{"formula": "Zn3PrP3", "sg": "P63/mmc", "xc": "DFT-HSE06", "undoped carriers of each sign (300 K) [per cm³]": 3e+15, "undoped carriers of each sign (600 K) [per cm³]": 7.6e+17, "undoped carriers of each sign (900 K) [per cm³]": 6.5e+18}
{"formula": "TeSe3O", "sg": "P1", "xc": "r2SCAN + SOC", "remark": "The undoped crystal's own electrons and holes change the coefficient by 10 μV/K or more up to 10¹⁸ per cm³ at 900 K, and the second set's often at heavier doping and lower temperature too. Those values hang on the gap, and on giving electrons and holes the same relaxation time. r2SCAN usually makes a gap too narrow. HSE06 gives these bands a gap of 1.97 eV", "undoped carriers of each sign (900 K) [per cm³]": 6.2e+16}
{"formula": "BiLa3O4Se3", "sg": "Amm2", "xc": "r2SCAN + SOC", "undoped carriers of each sign (900 K) [per cm³]": 2.3e+16}
{"formula": "Bi2TeI", "sg": "R-3m", "xc": "HSE06 + SOC", "undoped carriers of each sign (300 K) [per cm³]": 5.7e+19, "undoped carriers of each sign (600 K) [per cm³]": 1.1e+20, "undoped carriers of each sign (900 K) [per cm³]": 1.6e+20}
{"formula": "BaSb3", "sg": "C2/m", "xc": "HSE06 + SOC", "undoped carriers of each sign (300 K) [per cm³]": 2.1e+20, "undoped carriers of each sign (600 K) [per cm³]": 2.3e+20, "undoped carriers of each sign (900 K) [per cm³]": 2.6e+20}
{"formula": "AgAuCl4", "sg": "C2/c", "xc": "HSE06 + SOC", "undoped carriers of each sign (900 K) [per cm³]": 3.8e+15}
{"formula": "Pt2RbSe3", "sg": "R-3m", "xc": "HSE06 + SOC", "undoped carriers of each sign (900 K) [per cm³]": 1.5e+16}
{"formula": "PdBiSbO6", "sg": "P312", "xc": "HSE06 + SOC", "undoped carriers of each sign (900 K) [per cm³]": 2.7e+15}
{"formula": "Al2GaP3", "sg": "Cc", "xc": "r2SCAN + SOC", "undoped carriers of each sign (900 K) [per cm³]": 8.9e+14}
{"formula": "CsCl-type AlIr", "xc": "r2SCAN + SOC", "remark": "The undoped crystal's own electrons and holes change the coefficient by 10 μV/K or more up to 10²¹ per cm³ at 300 K, up to 10²¹ at 600 K and up to 10²¹ at 900 K, and the second set's often at heavier doping and lower temperature too. Those values, of which some even have their sign reversed, hang on the overlap, and on giving electrons and holes the same relaxation time. HSE06 gives these bands no gap", "undoped carriers of each sign (300 K) [per cm³]": 2.1e+21, "undoped carriers of each sign (600 K) [per cm³]": 2.1e+21, "undoped carriers of each sign (900 K) [per cm³]": 2.2e+21}
{"formula": "AlCo2Ta2Sb", "sg": "I-42d", "xc": "HSE06 + SOC", "undoped carriers of each sign (600 K) [per cm³]": 4.8e+14, "undoped carriers of each sign (900 K) [per cm³]": 8.9e+16}
{"formula": "Ag2MgTiSe4", "sg": "I-4", "xc": "r2SCAN + SOC", "remark": "The undoped crystal's own electrons and holes change the coefficient by 10 μV/K or more up to 10¹⁸ per cm³ at 900 K, and the second set's often at heavier doping and lower temperature too. Those values hang on the gap, and on giving electrons and holes the same relaxation time. r2SCAN usually makes a gap too narrow. HSE06 gives these bands a gap of 2.02 eV", "undoped carriers of each sign (600 K) [per cm³]": 8e+14, "undoped carriers of each sign (900 K) [per cm³]": 1.3e+17}